First-principles data

GGA-PBE predicts that LaCuOS (space group P4/nmm) ((110)-plane biaxial strain: +1%) (remark: doubtful) has a m_e* of 0.68 m_0.

GGA-PBE gives LaAgOSe (space group P3m1) (at the lattice parameters of LaAgOTe) a calculated band-gap energy of 0.00 eV.